First-principles data

- InGa2PSb2 (I-4m2), (100) surface, 8.5 Å film: PBEsol+D3(BJ) ionisation energy 4.35 eV